First-principles data

Within DFT (PBEsol), BaLaPd2P2 (space group P-3m1) (under biaxial strain of -1.2% in the (0001) plane) is found to have a near-Fermi-level density of states (DOS, window half-width ≈ 0.2 eV) of 0.263 states/eV per atom, a strain energy of 4.467 meV/atom and an average in-plane stress (tensile positive) of -2.701 GPa.